Calculated properties

When NaZnSb (sodium zinc antimonide) [P4/nmm] is calculated with r²SCAN, the E_form is -0.4 eV atom⁻¹. When the (011) HgGaAlGeAs₄ surface [P222] is calculated with r²SCAN, the specific surface energy is 0.6 J m-2. We ran rev-vdW-DF2 on Sn₂SbTe [P4/mmm] and found that its total magnetic moment per atom is 0.0 μB per atom. When Sc₃Se₄ [Cmmm] is calculated with r²SCAN, the minimum ħω_p over polarizations is 3.12 eV, the principal plasma energy ratio ħω_p,mid/ħω_p,max is 0.97, the solar absorptance of a flat surface is 69 %, the visible light transmission (VLT) at 10 nm film thickness is 66 %, the plasmonic quality factor −ε1/ε2 at 633 nm is 0.00 and the R(633 nm) is 21 %. When Ni₂Ge₃O₈ [R3̄m] is calculated with r²SCAN+U, the E_form is -1.6 eV atom⁻¹. When ordered Sc₀.₅Al₀.₅N [Pna2₁] is calculated with HSE06, the calculated bandgap energy is 4.3 eV. When Fe₂Zn [Immm] is calculated with G₀W₀@PBEsol, the PBEsol+G0W0 quasiparticle lifetime of electrons 2 eV above the Fermi level is 2.9 fs, the electron inelastic mean free path at 2 eV (G0W0 on top of PBEsol) is 1.0 nm, the electron inelastic mean free path at 5 eV (G0W0 on top of PBEsol) is 1.3 nm, the G0W0/PBEsol hot-hole lifetime at 2 eV is 2.5 fs, the hole inelastic mean free path at 2 eV (G0W0 on top of PBEsol) is 0.4 nm and the ratio of majority-spin to minority-spin electron inelastic mean free paths at 2 eV (G0W0 on PBEsol) is 18.3. When ordered Zr₀.₅Ti₀.₅N [R3̄m] is calculated with PBEsol, the theoretical density is 6.57 g/cm^3, the decomposition energy (negative if stable) is 52 meV per atom and the density of states at the Fermi level is 0.38 per eV per atom. When Mn₃NTe [Pm3̄m] is calculated with r²SCAN, the E_form is -0.3 eV atom⁻¹. When Li₄Fe₂TeO₈ [Pbam] is calculated with r²SCAN+U, the highest magnetic moment on any atom is 3.86 μB, the Js is 0.00 T and the lowest energy among non-FM spin configurations, referenced to FM is -31 meV per magnetic atom. We ran r²SCAN+rVV10 on TlGaAl2As4 [Pmn21] and found that its rigidity modulus is 38 GPa and its elastic modulus is 95 GPa. We ran r²SCAN on antifluorite dilithium oxide and found that its rigidity modulus is 76 GPa and its elastic modulus is 177 GPa. Experiment gives it a Young's modulus of 140 GPa (ceramic). We ran PBEsol on Co2Be2Si [I4/mmm] (remark: the magnetic order is undecided) and found that its highest magnetic moment on any atom is 0.18 μB, its Js is 0.09 T, its absolute value of the spin polarization at EF is 56 % and its lowest energy among non-FM spin configurations, referenced to FM is 3 meV per magnetic atom. When Ti₂Al₂C [P3̄m1] is calculated with r²SCAN+D4, the bulk elastic modulus is 134 GPa. We ran r²SCAN on the (10-11) surface of ScZrTa2N4 [P-3m1] and found that its work function is 3.4 eV. We ran MPB, on r²SCAN+rVV10 with the gap of HSE06 on K₂NaGaSb₂ [Ibam] (remark: the shortest wavelength that was tried) and found that its shortest anomalous-dispersion wavelength λ_min of a waveguide is 1262 nm. We ran r²SCAN on Ag₂ZnSiO₄ [P2₁/c] and found that its theoretical density is 6.01 g/cm^3, its decomposition energy (negative if stable) is 10 meV per atom and its atomisation energy per atom is 4.51 eV atom⁻¹. We ran G₀W₀@r²SCAN on Sn2SbAs3 [Imm2] (start: r²SCAN) and found that its hot-electron lifetime at 2 eV (G0W0) is 11.8 fs, its mean free path for inelastic scattering of 2 eV electrons at the G0W0 level is 10.9 nm, its inelastic lifetime τ of 2 eV holes in the G0W0 approximation is 10.4 fs, its hot-hole inelastic mean free path λh at 2 eV from one-shot GW is 7.7 nm and its mean free path for inelastic scattering of 5 eV electrons at the G0W0 level is 2.2 nm. We ran r²SCAN on KYMg₂S₄ [P3̄m1] and found that its total magnetic moment per atom is 0.0 μB per atom. When TaPtGa [F4̄3m] (temperature: 300) is calculated with r²SCAN, the lattice thermal conductivity κL in the c direction at 300 K from the phonon BTE with the r2SCAN functional is 30.41 W/m·K. When inverse spinel nickel gallium oxide [Imma] is calculated with Boltzmann equation in r²SCAN+U, the wave-like tunneling fraction of the lattice thermal conductivity at 300 K from the Boltzmann transport equation with r2SCAN+U is 1.24 % and the mean relative phonon linewidth at 300 K (r2SCAN+U) is 1.1 %. When the (110) Y₁₁Fe₁₂C₁₈ surface [I4̄3m] is calculated with r²SCAN, the specific surface energy is 2.3 J m-2. We ran r²SCAN+rVV10 on TiGeO₃ [R3m] and found that its rigidity modulus is 38 GPa and its elastic modulus is 105 GPa. We ran Boltzmann equation in PET-MAD, on a structure that the potential relaxed and DFT didn't on Mg2ZnAsP [I41/acd] (temperature: 300) and found that its off-diagonal share of the lattice thermal conductivity at 300 K in an MLIP-based BTE calculation is 31.92 %, its 4-phonon scattering normalised by total scattering for heat-transporting modes at 300 K (phonon Boltzmann equation, MLFF) is 7.4 %, its phonon mean free path at 50% cumulative lattice thermal conductivity at 300 K (BTE, machine-learning potential) is 32.5 nm, its a-axis lattice thermal conductivity at 300 K (BTE, machine-learned potential) is 1.25 W/m·K, its lattice thermal conductivity along the b axis at 300 K from the Boltzmann transport equation with a machine-learning potential is 1.25 W/m·K and its lattice thermal conductivity along [001] at 300 K obtained by solving the BTE with MLIP force constants is 0.87 W/m·K.